Relaxed structures from a DFT study of these cases:
- a single Co adatom on Si(111), with one CH3 on each top Si atom
- a 2-atom Co cluster on Si(111), with one CH3 on each top Si atom
- a 3-atom Co cluster on Si(111), with one CH3 on each top Si atom
- a 4-atom Co cluster on Si(111), with one CH3 on each top Si atom
- a 5-atom Co cluster on Si(111), with one CH3 on each top Si atom
- a 6-atom Co cluster on Si(111), with one CH3 on each top Si atom

They can include metastable forms and reference structures, such as a clean host or a free molecule. Learned potentials proposed many of the starting structures, and made any amorphous part.

A slab (C9CoH36Si54, net moment 1 μB), relaxed in r2SCAN+rVV10 with the first 27 atoms held:
100
Lattice="11.531 0 0 -5.7655 9.9861 0 0 0 29.4" pbc="T T F"
H 1.919 1.111 2
H 5.762 1.111 2
H 9.606 1.111 2
H -0.003 4.44 2
H 3.841 4.44 2
H 7.684 4.44 2
H -1.925 7.769 2
H 1.919 7.769 2
H 5.762 7.769 2
Si 1.919 1.111 3.496
Si 5.762 1.111 3.496
Si 9.606 1.111 3.496
Si -0.003 4.44 3.496
Si 3.841 4.44 3.496
Si 7.684 4.44 3.496
Si -1.925 7.769 3.496
Si 1.919 7.769 3.496
Si 5.762 7.769 3.496
Si 3.841 0.002 4.28
Si 7.684 0.002 4.28
Si 11.528 0.002 4.28
Si 1.919 3.33 4.28
Si 5.762 3.33 4.28
Si 9.606 3.33 4.28
Si -0.003 6.659 4.28
Si 3.841 6.659 4.28
Si 7.684 6.659 4.28
Co 9.627 0.994 5.983
Si -1.921 3.327 6.629
Si 1.915 3.322 6.622
Si 5.766 3.321 6.62
Si 0.002 6.634 6.625
Si 7.687 6.632 6.626
Si 3.842 6.668 6.623
Si -5.699 9.943 6.647
Si 1.868 9.946 6.639
Si -1.92 9.981 6.627
Si 0.005 2.192 7.399
Si 3.841 2.213 7.408
Si 7.68 2.198 7.409
Si -1.921 5.533 7.418
Si 1.93 5.541 7.406
Si 5.757 5.541 7.407
Si -3.808 8.839 7.428
Si -0.027 8.844 7.426
Si 3.849 8.887 7.394
Si -0.003 2.198 9.748
Si 3.847 8.871 9.742
Si 3.845 2.209 9.757
Si 7.697 2.199 9.756
Si -1.92 5.533 9.764
Si 1.923 5.536 9.754
Si 5.766 5.535 9.755
Si -3.841 8.862 9.773
Si 0 8.863 9.771
Si 1.922 1.099 10.544
Si 5.768 1.1 10.544
Si 0.003 4.419 10.537
Si 3.844 4.427 10.545
Si 7.687 4.421 10.541
Si 1.93 7.756 10.54
Si 5.762 7.755 10.543
Si 9.614 1.092 10.55
Si -1.921 7.751 10.561
C 0.006 4.418 12.444
C 7.686 4.42 12.448
C 1.931 7.756 12.446
C 1.923 1.098 12.451
C 5.767 1.099 12.451
C 9.613 1.097 12.456
C 3.845 4.427 12.452
C -1.919 7.746 12.467
C 5.762 7.754 12.45
H 1.315 0.28 12.84
H 5.161 0.279 12.841
H 9.011 0.275 12.847
H 2.935 0.98 12.841
H 6.779 0.984 12.843
H 10.625 0.988 12.848
H 1.519 2.033 12.843
H 5.359 2.033 12.843
H 9.199 2.029 12.845
H -0.602 3.601 12.836
H 3.24 3.607 12.842
H 7.079 3.602 12.839
H 1.018 4.3 12.834
H 4.858 4.313 12.843
H 8.698 4.304 12.839
H -0.397 5.354 12.834
H 3.437 5.361 12.842
H 7.28 5.355 12.838
H 1.326 6.936 12.836
H 5.156 6.935 12.841
H 2.943 7.644 12.837
H 6.775 7.638 12.84
H 1.523 8.69 12.837
H 5.358 8.689 12.842
H -2.525 6.925 12.855
H -0.906 7.629 12.856
H -2.326 8.679 12.86

A slab (C9CoH36Si54, net moment 1 μB), relaxed in r2SCAN+rVV10 with the first 27 atoms held:
100
Lattice="11.531 0 0 -5.7655 9.9861 0 0 0 29.4" pbc="T T F"
H 1.919 1.111 2
H 5.762 1.111 2
H 9.606 1.111 2
H -0.003 4.44 2
H 3.841 4.44 2
H 7.684 4.44 2
H -1.925 7.769 2
H 1.919 7.769 2
H 5.762 7.769 2
Si 1.919 1.111 3.496
Si 5.762 1.111 3.496
Si 9.606 1.111 3.496
Si -0.003 4.44 3.496
Si 3.841 4.44 3.496
Si 7.684 4.44 3.496
Si -1.925 7.769 3.496
Si 1.919 7.769 3.496
Si 5.762 7.769 3.496
Si 3.841 0.002 4.28
Si 7.684 0.002 4.28
Si 11.528 0.002 4.28
Si 1.919 3.33 4.28
Si 5.762 3.33 4.28
Si 9.606 3.33 4.28
Si -0.003 6.659 4.28
Si 3.841 6.659 4.28
Si 7.684 6.659 4.28
Si -0.002 0.01 6.629
Si 3.837 0.01 6.63
Si 1.915 3.33 6.627
Si 5.774 3.325 6.631
Si 9.591 3.334 6.629
Si -3.841 6.669 6.626
Si 0.021 6.671 6.621
Si 3.837 6.66 6.624
Si 1.921 9.944 6.619
Si -0.016 2.234 7.408
Si 3.843 2.233 7.413
Si 7.682 2.153 7.373
Si 1.925 5.543 7.416
Si -1.885 5.576 7.39
Si 5.748 5.561 7.411
Si -3.849 8.884 7.426
Si -0.014 8.88 7.418
Si 3.854 8.873 7.417
Co 7.734 4.376 8.046
Si 7.675 2.23 9.737
Si -1.94 5.566 9.748
Si -0.006 2.233 9.752
Si 3.825 2.236 9.757
Si 1.908 5.563 9.763
Si 5.748 5.567 9.766
Si -3.856 8.894 9.77
Si -0.013 8.89 9.765
Si 3.834 8.89 9.765
Si 5.748 1.134 10.535
Si 9.602 1.134 10.533
Si -0.02 4.45 10.534
Si 3.829 4.451 10.548
Si 7.668 4.455 10.544
Si 1.91 1.127 10.555
Si -1.94 7.781 10.554
Si 1.91 7.782 10.553
Si 5.757 7.785 10.56
C 5.764 1.134 12.441
C 9.593 1.129 12.439
C -0.024 4.454 12.44
C 1.911 1.131 12.461
C 7.69 4.441 12.451
C 3.837 4.45 12.455
C -1.932 7.782 12.46
C 1.912 7.778 12.459
C 5.759 7.782 12.467
H 5.161 0.312 12.832
H 8.986 0.308 12.825
H 2.924 1.017 12.85
H 6.779 1.017 12.824
H 10.605 1.009 12.829
H 5.36 2.067 12.836
H 9.189 2.062 12.834
H -0.625 3.632 12.833
H 3.23 3.634 12.849
H 7.076 3.626 12.838
H 0.991 4.344 12.827
H 4.851 4.333 12.84
H 8.705 4.319 12.831
H -0.433 5.387 12.83
H 3.435 5.386 12.846
H 7.29 5.381 12.836
H 1.306 6.958 12.848
H -0.918 7.662 12.847
H 2.925 7.662 12.848
H 1.307 0.311 12.853
H 1.504 2.065 12.85
H -2.54 6.966 12.855
H 5.157 6.959 12.856
H 6.773 7.669 12.856
H -2.332 8.719 12.851
H 1.506 8.712 12.852
H 5.35 8.714 12.86

A slab (C9CoH36Si54, net moment 1 μB), relaxed in PBEsol with the first 27 atoms held:
100
Lattice="11.531 0 0 -5.7655 9.9861 0 0 0 29.4" pbc="T T F"
H 1.919 1.111 2
H 5.762 1.111 2
H 9.606 1.111 2
H -0.003 4.44 2
H 3.841 4.44 2
H 7.684 4.44 2
H -1.925 7.769 2
H 1.919 7.769 2
H 5.762 7.769 2
Si 1.919 1.111 3.496
Si 5.762 1.111 3.496
Si 9.606 1.111 3.496
Si -0.003 4.44 3.496
Si 3.841 4.44 3.496
Si 7.684 4.44 3.496
Si -1.925 7.769 3.496
Si 1.919 7.769 3.496
Si 5.762 7.769 3.496
Si 3.841 0.002 4.28
Si 7.684 0.002 4.28
Si 11.528 0.002 4.28
Si 1.919 3.33 4.28
Si 5.762 3.33 4.28
Si 9.606 3.33 4.28
Si -0.003 6.659 4.28
Si 3.841 6.659 4.28
Si 7.684 6.659 4.28
Si 0 0.004 6.624
Si 3.837 0.003 6.624
Si 1.918 3.327 6.624
Si 5.774 3.335 6.626
Si 9.593 3.338 6.627
Si 7.686 6.645 6.627
Si 0.021 6.673 6.618
Si 3.823 6.669 6.619
Si 1.92 9.961 6.618
Si -0.013 2.226 7.407
Si 3.847 2.225 7.406
Si 7.684 2.176 7.37
Si 1.921 5.541 7.411
Si -1.886 5.571 7.372
Si 5.731 5.566 7.378
Si -3.847 8.868 7.408
Si -0.01 8.883 7.412
Si 3.85 8.881 7.412
Co 7.698 4.429 8.106
Si 0.001 2.219 9.747
Si 3.833 2.219 9.747
Si 7.683 2.233 9.721
Si -1.935 5.548 9.723
Si 5.765 5.548 9.729
Si -3.848 8.886 9.749
Si 1.915 5.551 9.755
Si -0.004 8.881 9.755
Si 3.839 8.882 9.756
Si 1.917 1.113 10.544
Si 5.762 1.126 10.522
Si 9.604 1.126 10.523
Si -0.016 4.436 10.523
Si 3.844 4.435 10.526
Si 7.68 4.444 10.539
Si -1.935 7.766 10.524
Si 1.918 7.77 10.542
Si 5.77 7.767 10.526
C 1.918 1.114 12.449
C 5.774 1.132 12.429
C 9.591 1.122 12.429
C -0.025 4.443 12.43
C 3.848 4.444 12.434
C 7.686 4.436 12.444
C -1.925 7.753 12.43
C 1.918 7.767 12.449
C 5.77 7.75 12.431
H 1.265 0.321 12.843
H 5.134 0.327 12.826
H 8.94 0.32 12.813
H 2.934 0.945 12.841
H 6.794 0.978 12.818
H 10.607 0.958 12.824
H 1.558 2.079 12.841
H 5.399 2.09 12.825
H 9.22 2.083 12.822
H -0.664 3.636 12.825
H 3.2 3.644 12.828
H 7.034 3.636 12.826
H 0.993 4.295 12.825
H 4.865 4.285 12.829
H 8.705 4.268 12.824
H -0.405 5.401 12.82
H 3.477 5.405 12.824
H 7.322 5.399 12.834
H 5.125 6.944 12.817
H -2.572 6.952 12.822
H 1.272 6.965 12.842
H -0.904 7.588 12.813
H 2.936 7.608 12.842
H 6.789 7.592 12.822
H -2.288 8.715 12.827
H 1.547 8.727 12.846
H 5.396 8.708 12.828

A slab (C9CoH36Si54, net moment 1 μB), relaxed in rev-vdW-DF2 with the first 27 atoms held:
100
Lattice="11.531 0 0 -5.7655 9.9861 0 0 0 29.4" pbc="T T F"
H 1.919 1.111 2
H 5.762 1.111 2
H 9.606 1.111 2
H -0.003 4.44 2
H 3.841 4.44 2
H 7.684 4.44 2
H -1.925 7.769 2
H 1.919 7.769 2
H 5.762 7.769 2
Si 1.919 1.111 3.496
Si 5.762 1.111 3.496
Si 9.606 1.111 3.496
Si -0.003 4.44 3.496
Si 3.841 4.44 3.496
Si 7.684 4.44 3.496
Si -1.925 7.769 3.496
Si 1.919 7.769 3.496
Si 5.762 7.769 3.496
Si 3.841 0.002 4.28
Si 7.684 0.002 4.28
Si 11.528 0.002 4.28
Si 1.919 3.33 4.28
Si 5.762 3.33 4.28
Si 9.606 3.33 4.28
Si -0.003 6.659 4.28
Si 3.841 6.659 4.28
Si 7.684 6.659 4.28
Si -0.001 0.004 6.636
Si 3.837 0.004 6.636
Si 1.917 3.327 6.635
Si 5.769 3.332 6.636
Si 9.597 3.336 6.636
Si 0.021 6.673 6.63
Si 3.824 6.669 6.631
Si 7.687 6.65 6.635
Si 1.92 9.961 6.63
Si -0.012 2.226 7.43
Si 3.844 2.225 7.431
Si 7.683 2.175 7.399
Si 1.921 5.542 7.435
Si -1.884 5.573 7.4
Si 5.731 5.566 7.407
Si -3.847 8.871 7.432
Si -0.01 8.883 7.435
Si 3.849 8.88 7.435
Co 7.705 4.425 8.118
Si -0.001 2.221 9.78
Si 3.833 2.221 9.782
Si 7.682 2.229 9.765
Si -1.932 5.55 9.766
Si 5.762 5.55 9.773
Si 1.915 5.552 9.789
Si -3.849 8.886 9.783
Si -0.005 8.881 9.789
Si 3.838 8.881 9.789
Si 1.916 1.113 10.583
Si 5.758 1.124 10.568
Si 9.605 1.123 10.568
Si -0.014 4.436 10.568
Si 3.842 4.436 10.572
Si 7.68 4.444 10.588
Si -1.935 7.768 10.569
Si 1.917 7.771 10.583
Si 5.768 7.77 10.571
C 1.916 1.113 12.499
C 5.766 1.125 12.486
C 9.597 1.118 12.483
C -0.019 4.441 12.486
C 3.843 4.442 12.491
C 7.685 4.438 12.505
C -1.927 7.761 12.485
C 1.917 7.769 12.501
C 5.767 7.759 12.486
H 1.277 0.31 12.892
H 5.138 0.312 12.88
H 8.962 0.308 12.87
H 2.931 0.961 12.893
H 6.785 0.986 12.877
H 10.613 0.97 12.878
H 1.54 2.068 12.893
H 5.378 2.075 12.882
H 9.214 2.07 12.88
H -0.643 3.627 12.882
H 3.209 3.635 12.886
H 7.045 3.632 12.889
H 1 4.308 12.88
H 4.859 4.3 12.886
H 8.703 4.285 12.888
H -0.411 5.39 12.878
H 3.458 5.395 12.881
H 7.309 5.394 12.894
H 5.138 6.945 12.876
H -2.561 6.954 12.879
H 1.285 6.959 12.895
H -0.908 7.613 12.873
H 2.934 7.626 12.895
H 6.785 7.619 12.879
H -2.306 8.715 12.881
H 1.532 8.721 12.896
H 5.378 8.709 12.882

A slab (C9Co3H36Si54, net moment 3 μB), relaxed in r2SCAN+rVV10 with the first 27 atoms held:
102
Lattice="11.531 0 0 -5.7655 9.9861 0 0 0 29.4" pbc="T T F"
H 1.919 1.111 2
H 5.762 1.111 2
H 9.606 1.111 2
H -0.003 4.44 2
H 3.841 4.44 2
H 7.684 4.44 2
H -1.925 7.769 2
H 1.919 7.769 2
H 5.762 7.769 2
Si 1.919 1.111 3.496
Si 5.762 1.111 3.496
Si 9.606 1.111 3.496
Si -0.003 4.44 3.496
Si 3.841 4.44 3.496
Si 7.684 4.44 3.496
Si -1.925 7.769 3.496
Si 1.919 7.769 3.496
Si 5.762 7.769 3.496
Si 3.841 0.002 4.28
Si 7.684 0.002 4.28
Si 11.528 0.002 4.28
Si 1.919 3.33 4.28
Si 5.762 3.33 4.28
Si 9.606 3.33 4.28
Si -0.003 6.659 4.28
Si 3.841 6.659 4.28
Si 7.684 6.659 4.28
Si 3.931 0.024 6.6
Si 5.794 3.248 6.598
Si 1.927 3.331 6.631
Si 9.606 3.316 6.631
Si -3.826 6.647 6.609
Si 0.003 6.663 6.633
Si 1.978 9.949 6.639
Si -5.717 9.951 6.646
Si 3.893 6.642 6.657
Si 5.79 5.446 7.325
Si -3.732 8.898 7.316
Si -0.005 2.212 7.421
Si 3.841 2.227 7.404
Si 7.709 2.183 7.429
Si -1.923 5.542 7.415
Si 1.922 5.562 7.429
Si 0.039 8.872 7.43
Si 3.855 8.886 7.576
Co 5.844 7.756 8.013
Co 11.093 0.082 9.276
Co 3.573 6.927 9.342
Si 5.617 5.633 9.625
Si -3.996 8.924 9.621
Si 3.76 2.262 9.741
Si -0.079 2.338 9.76
Si 7.567 2.326 9.773
Si 1.742 5.514 9.769
Si -2.069 5.621 9.75
Si -0.149 8.912 9.774
Si 3.416 9.082 9.897
Si 5.47 7.936 10.418
Si 1.802 1.157 10.49
Si 3.724 4.503 10.513
Si 7.511 4.565 10.521
Si -2.112 7.84 10.52
Si 5.672 1.156 10.553
Si 9.473 1.27 10.638
Si -0.187 4.507 10.6
Si 1.673 7.717 10.64
C 5.686 7.823 12.308
C 1.813 1.102 12.393
C 3.781 4.524 12.418
C 7.549 4.537 12.425
C -2.083 7.822 12.425
C 5.692 1.147 12.458
C 9.552 1.247 12.539
C -0.123 4.489 12.496
C 1.745 7.725 12.544
H 6.225 6.923 12.605
H 6.226 8.691 12.689
H 2.411 0.271 12.77
H 6.333 0.347 12.833
H 0.803 1.004 12.792
H 2.243 2.028 12.783
H 4.388 3.697 12.793
H 8.171 3.709 12.773
H 2.779 4.42 12.839
H 6.548 4.402 12.838
H 4.21 5.456 12.788
H 7.961 5.462 12.831
H -1.471 6.994 12.787
H -3.086 7.706 12.837
H 4.699 7.798 12.779
H -1.659 8.747 12.819
H 10.107 0.373 12.882
H 4.689 0.994 12.861
H 6.071 2.093 12.85
H 10.035 2.136 12.946
H 0.508 3.675 12.856
H -1.122 4.362 12.916
H 0.284 5.428 12.873
H 2.307 6.867 12.916
H 2.235 8.631 12.905
H 8.542 1.19 12.951
H 0.743 7.693 12.976

A slab (C9Co3H36Si54, net moment 3 μB), relaxed in r2SCAN+rVV10 with the first 27 atoms held:
102
Lattice="11.531 0 0 -5.7655 9.9861 0 0 0 29.4" pbc="T T F"
H 1.919 1.111 2
H 5.762 1.111 2
H 9.606 1.111 2
H -0.003 4.44 2
H 3.841 4.44 2
H 7.684 4.44 2
H -1.925 7.769 2
H 1.919 7.769 2
H 5.762 7.769 2
Si 1.919 1.111 3.496
Si 5.762 1.111 3.496
Si 9.606 1.111 3.496
Si -0.003 4.44 3.496
Si 3.841 4.44 3.496
Si 7.684 4.44 3.496
Si -1.925 7.769 3.496
Si 1.919 7.769 3.496
Si 5.762 7.769 3.496
Si 3.841 0.002 4.28
Si 7.684 0.002 4.28
Si 11.528 0.002 4.28
Si 1.919 3.33 4.28
Si 5.762 3.33 4.28
Si 9.606 3.33 4.28
Si -0.003 6.659 4.28
Si 3.841 6.659 4.28
Si 7.684 6.659 4.28
Si 3.837 0.007 6.633
Si 1.861 3.291 6.639
Si 9.556 3.292 6.647
Si 5.673 3.356 6.601
Si -0.004 6.644 6.632
Si 3.805 6.578 6.598
Si 7.677 6.661 6.631
Si 1.897 9.978 6.609
Si 5.71 9.97 6.658
Si 7.568 2.24 7.314
Si 3.812 8.777 7.325
Si 3.801 2.216 7.43
Si -1.924 5.54 7.423
Si 1.893 5.511 7.43
Si 5.76 5.56 7.403
Si -3.848 8.891 7.428
Si -0.004 8.87 7.415
Si -0.016 2.226 7.571
Co 9.523 1.1 8.01
Co 0.252 0.268 9.348
Co -1.499 3.421 9.267
Si 7.826 2.269 9.62
Si 3.984 8.968 9.623
Si 5.84 5.598 9.74
Si 3.979 2.26 9.774
Si -1.852 5.674 9.762
Si 2.033 5.662 9.773
Si -3.671 8.847 9.767
Si 0.138 8.955 9.752
Si 0.412 2.429 9.892
Si 9.891 1.289 10.418
Si 5.941 1.189 10.523
Si 7.798 4.492 10.486
Si 5.876 7.837 10.514
Si 2.091 7.902 10.524
Si 2.157 1.064 10.637
Si 3.928 4.491 10.553
Si 0.127 4.603 10.636
Si -1.744 7.843 10.604
C 9.677 1.175 12.309
C 5.913 1.169 12.428
C 7.782 4.435 12.389
C 2.052 7.869 12.427
C 5.821 7.856 12.419
C 2.081 1.077 12.54
C 3.906 4.481 12.458
C 0.041 4.582 12.536
C -1.81 7.827 12.5
H 9.136 0.276 12.603
H 9.137 2.043 12.691
H 5.3 0.342 12.789
H 6.916 1.05 12.839
H 10.663 1.148 12.78
H 5.491 2.095 12.823
H 7.18 3.606 12.764
H 3.262 3.683 12.832
H 8.791 4.333 12.79
H 7.355 5.362 12.778
H 1.429 7.042 12.774
H 5.22 7.026 12.793
H 3.053 7.732 12.839
H 6.823 7.76 12.84
H 1.642 8.793 12.835
H 5.386 8.786 12.79
H 1.518 0.221 12.915
H 1.589 1.985 12.897
H -0.52 3.709 12.878
H 4.908 4.324 12.863
H 3.53 5.428 12.85
H -0.442 5.473 12.941
H -2.441 7.012 12.86
H -0.812 7.702 12.923
H -2.22 8.765 12.874
H 3.082 1.047 12.975
H 1.047 4.521 12.955

A slab (C9Co3H36Si54, net moment 2 μB), relaxed in r2SCAN+rVV10 with the first 27 atoms held:
102
Lattice="11.531 0 0 -5.7655 9.9861 0 0 0 29.4" pbc="T T F"
H 1.919 1.111 2
H 5.762 1.111 2
H 9.606 1.111 2
H -0.003 4.44 2
H 3.841 4.44 2
H 7.684 4.44 2
H -1.925 7.769 2
H 1.919 7.769 2
H 5.762 7.769 2
Si 1.919 1.111 3.496
Si 5.762 1.111 3.496
Si 9.606 1.111 3.496
Si -0.003 4.44 3.496
Si 3.841 4.44 3.496
Si 7.684 4.44 3.496
Si -1.925 7.769 3.496
Si 1.919 7.769 3.496
Si 5.762 7.769 3.496
Si 3.841 0.002 4.28
Si 7.684 0.002 4.28
Si 11.528 0.002 4.28
Si 1.919 3.33 4.28
Si 5.762 3.33 4.28
Si 9.606 3.33 4.28
Si -0.003 6.659 4.28
Si 3.841 6.659 4.28
Si 7.684 6.659 4.28
Si 7.639 -0.001 6.633
Si 11.511 0.031 6.626
Si 1.917 3.342 6.635
Si 5.739 3.294 6.634
Si 9.594 3.324 6.631
Si 7.7 6.631 6.625
Si 0.006 6.651 6.635
Si 3.847 6.663 6.635
Si -1.931 9.984 6.62
Si -0.006 2.244 7.432
Si 3.811 2.206 7.437
Si 7.678 2.217 7.432
Si -1.908 5.537 7.432
Si 5.775 5.521 7.389
Si 1.931 5.556 7.44
Si -3.867 8.867 7.354
Si -0.031 8.859 7.437
Si 3.821 8.905 7.388
Co 5.447 7.587 8.666
Si -3.76 8.928 9.68
Si 3.804 2.202 9.788
Si 7.674 2.218 9.776
Si -0.041 2.277 9.793
Si -1.899 5.489 9.793
Si 1.94 5.562 9.796
Si 5.702 5.556 9.758
Si 3.815 8.838 9.754
Si -0.036 8.852 9.788
Co 5.783 9.951 9.849
Co 7.655 6.697 9.863
Si 5.743 1.098 10.555
Si 9.602 1.123 10.618
Si 3.839 4.421 10.602
Si 7.675 4.434 10.618
Si 0.032 4.461 10.637
Si 1.908 7.777 10.6
Si 1.903 1.105 10.656
Si -1.933 7.746 10.659
Si 5.926 7.875 10.833
C 5.753 1.093 12.461
C 9.545 1.126 12.521
C -0.003 4.442 12.534
C 3.82 4.394 12.505
C 7.667 4.37 12.523
C 1.88 7.75 12.501
C 1.97 1.121 12.556
C -1.904 7.813 12.558
C 5.622 7.693 12.692
H 6.764 0.941 12.844
H 5.121 0.294 12.852
H 9.002 0.253 12.89
H 2.993 1.131 12.935
H 10.559 1.077 12.924
H 1.456 2.004 12.943
H 5.383 2.04 12.857
H 9.055 2.018 12.915
H 7.144 3.491 12.902
H -0.615 3.615 12.896
H 3.204 3.573 12.874
H 1.003 4.33 12.943
H 4.829 4.263 12.901
H 8.687 4.348 12.913
H 3.417 5.326 12.905
H 7.181 5.263 12.921
H -0.425 5.371 12.921
H 5.196 6.723 12.947
H 1.216 6.963 12.862
H 2.876 7.558 12.902
H -2.414 8.71 12.912
H 1.528 8.7 12.905
H 1.456 0.244 12.952
H -2.429 6.947 12.966
H -0.887 7.825 12.954
H 4.973 8.484 13.07
H 6.59 7.773 13.195

A slab (C9Co3H36Si54, net moment 0.5 μB), relaxed in PBEsol with the first 27 atoms held:
102
Lattice="11.531 0 0 -5.7655 9.9861 0 0 0 29.4" pbc="T T F"
H 1.919 1.111 2
H 5.762 1.111 2
H 9.606 1.111 2
H -0.003 4.44 2
H 3.841 4.44 2
H 7.684 4.44 2
H -1.925 7.769 2
H 1.919 7.769 2
H 5.762 7.769 2
Si 1.919 1.111 3.496
Si 5.762 1.111 3.496
Si 9.606 1.111 3.496
Si -0.003 4.44 3.496
Si 3.841 4.44 3.496
Si 7.684 4.44 3.496
Si -1.925 7.769 3.496
Si 1.919 7.769 3.496
Si 5.762 7.769 3.496
Si 3.841 0.002 4.28
Si 7.684 0.002 4.28
Si 11.528 0.002 4.28
Si 1.919 3.33 4.28
Si 5.762 3.33 4.28
Si 9.606 3.33 4.28
Si -0.003 6.659 4.28
Si 3.841 6.659 4.28
Si 7.684 6.659 4.28
Si 3.85 0.006 6.628
Si 1.843 3.284 6.626
Si 5.664 3.347 6.601
Si 9.558 3.339 6.65
Si 3.814 6.554 6.6
Si 0.011 6.663 6.627
Si 7.674 6.66 6.627
Si 1.929 9.984 6.622
Si 5.735 9.957 6.657
Si 7.59 2.252 7.299
Si 3.826 8.764 7.304
Si 3.782 2.21 7.432
Si 1.886 5.499 7.431
Si 5.77 5.546 7.419
Si -1.914 5.569 7.408
Si -3.833 8.887 7.415
Si 0.015 8.885 7.415
Si -0.076 2.195 7.473
Co 9.473 1.006 8.231
Co 0.149 0.18 9.517
Co -1.648 3.343 9.456
Si 7.787 2.228 9.589
Si 3.912 8.928 9.599
Si 0.429 2.432 9.727
Si -1.871 5.662 9.741
Si -3.702 8.833 9.749
Si 3.933 2.233 9.778
Si 1.991 5.602 9.776
Si 5.848 5.585 9.756
Si 0.114 8.932 9.753
Si 5.916 1.162 10.528
Si 9.927 1.287 10.481
Si 7.822 4.435 10.505
Si 3.916 4.468 10.547
Si 2.05 7.852 10.533
Si 5.841 7.861 10.523
Si 0.046 4.547 10.641
Si -1.777 7.827 10.596
Si 2.071 1.045 10.66
C 9.632 1.145 12.347
C 5.884 1.144 12.43
C 7.783 4.399 12.407
C 2.032 7.833 12.435
C 5.8 7.827 12.427
C 0.038 4.525 12.541
C 3.894 4.455 12.452
C -1.84 7.8 12.491
H 9.189 0.173 12.615
C 2.035 1.08 12.56
H 8.976 1.95 12.711
H 5.225 0.337 12.788
H 6.89 0.975 12.844
H 5.5 2.096 12.828
H 7.181 3.555 12.778
H 3.218 3.67 12.826
H 8.799 4.309 12.822
H 7.331 5.328 12.79
H 3.546 5.421 12.849
H -2.489 6.985 12.848
H 1.378 7.022 12.796
H 5.204 6.974 12.788
H 3.042 7.66 12.837
H 6.817 7.725 12.839
H 1.655 8.783 12.844
H 5.36 8.754 12.826
H 10.607 1.225 12.858
H 1.532 1.994 12.916
H -0.501 3.639 12.911
H 4.901 4.262 12.855
H 1.068 4.497 12.929
H -0.46 5.419 12.949
H -0.831 7.655 12.911
H -2.239 8.751 12.875
H 1.483 0.212 12.951
H 3.054 1.068 12.977

A slab (C9Co3H36Si54, net moment 0.5 μB), relaxed in rev-vdW-DF2 with the first 27 atoms held:
102
Lattice="11.531 0 0 -5.7655 9.9861 0 0 0 29.4" pbc="T T F"
H 1.919 1.111 2
H 5.762 1.111 2
H 9.606 1.111 2
H -0.003 4.44 2
H 3.841 4.44 2
H 7.684 4.44 2
H -1.925 7.769 2
H 1.919 7.769 2
H 5.762 7.769 2
Si 1.919 1.111 3.496
Si 5.762 1.111 3.496
Si 9.606 1.111 3.496
Si -0.003 4.44 3.496
Si 3.841 4.44 3.496
Si 7.684 4.44 3.496
Si -1.925 7.769 3.496
Si 1.919 7.769 3.496
Si 5.762 7.769 3.496
Si 3.841 0.002 4.28
Si 7.684 0.002 4.28
Si 11.528 0.002 4.28
Si 1.919 3.33 4.28
Si 5.762 3.33 4.28
Si 9.606 3.33 4.28
Si -0.003 6.659 4.28
Si 3.841 6.659 4.28
Si 7.684 6.659 4.28
Si 7.695 0.008 6.648
Si 1.903 3.321 6.627
Si 5.713 3.334 6.642
Si 9.58 3.367 6.639
Si 3.819 6.62 6.642
Si 0.004 6.675 6.642
Si 7.673 6.651 6.638
Si -5.743 9.948 6.637
Si -1.904 9.985 6.641
Si -0.041 2.198 7.365
Si 7.659 2.249 7.399
Si -1.92 5.579 7.441
Si 3.858 8.849 7.401
Si -3.815 8.866 7.44
Si 3.807 2.204 7.46
Si 1.89 5.529 7.458
Si 5.759 5.55 7.459
Si 0.018 8.888 7.454
Co 9.302 0.942 8.654
Si 7.643 2.199 9.75
Si 0.155 2.313 9.68
Si 3.809 2.197 9.825
Co -1.868 3.297 9.849
Si 1.885 5.536 9.822
Si -1.965 5.606 9.8
Si 5.76 5.555 9.816
Si -3.831 8.822 9.8
Si 0.006 8.887 9.816
Si 3.788 8.867 9.753
Co -0.017 0.077 9.885
Si 5.762 1.109 10.633
Si 3.826 4.431 10.598
Si 1.911 7.769 10.632
Si 1.919 1.066 10.73
Si 7.689 4.431 10.661
Si -0.036 4.457 10.72
Si -1.906 7.788 10.657
Si 5.736 7.785 10.667
Si 9.801 1.244 10.829
C 5.738 1.091 12.544
C 3.832 4.426 12.513
C 1.907 7.74 12.545
C 1.959 1.141 12.638
C 0.042 4.475 12.63
C 7.652 4.465 12.574
C 5.765 7.716 12.581
C -1.927 7.772 12.563
C 9.479 1.058 12.693
H 9.081 0.065 12.944
H 5.034 0.332 12.912
H 6.732 0.855 12.947
H 5.428 2.066 12.946
H 3.164 3.647 12.906
H 4.842 4.234 12.902
H 3.495 5.393 12.912
H 1.273 6.924 12.92
H -2.558 6.955 12.94
H 2.924 7.585 12.934
H 2.982 1.197 13.036
H 1.409 2.026 12.99
H -0.45 3.577 13.032
H 7.104 3.594 12.964
H 8.677 4.417 12.972
H 1.076 4.508 13.001
H -0.493 5.35 13.027
H 7.166 5.371 12.961
H 5.239 6.83 12.966
H -0.912 7.637 12.964
H 6.798 7.684 12.957
H 5.286 8.614 12.995
H -2.324 8.72 12.954
H 1.523 8.685 12.954
H 1.463 0.252 13.055
H 8.798 1.833 13.07
H 10.449 1.167 13.204
